Computed values

Calculations on Fe2CoGaN (space group P4/mmm) with DFT-r2SCAN yield an interband ε2 averaged over 800–2500 nm of 33.

With DFT-r2SCAN, we obtain for rhombohedral GeIr₃La₂ (space group R3̄m, rhombohedral) an interband ε2 averaged over 800–2500 nm of 43.

Calculations on orthorhombic AgAl₂Sr (space group Cmcm, orthorhombic) with DFT-r2SCAN yield an interband ε2 averaged over 800–2500 nm of 26.

With r²SCAN+rVV10, we obtain for orthorhombic SSe₂SnY₄ (space group Imma, orthorhombic) an interband ε2 averaged over 800–2500 nm of 13.

With DFT-r2SCAN, we obtain for orthorhombic B₄Ru₃Sc (space group Cmcm, orthorhombic) an interband ε2 averaged over 800–2500 nm of 11.

Calculations on Sr2Au7Sn (space group P-4m2) with DFT-r2SCAN yield an interband ε2 averaged over 800–2500 nm of 43.

Calculations on hexagonal CuGaN₂Ti₄ (space group P6̄m2, hexagonal) with DFT-r2SCAN yield an interband ε2 averaged over 800–2500 nm of 37.

With DFT-r2SCAN, we obtain for orthorhombic As₂CaCu (space group Pnma, orthorhombic) an interband ε2 averaged over 800–2500 nm of 18.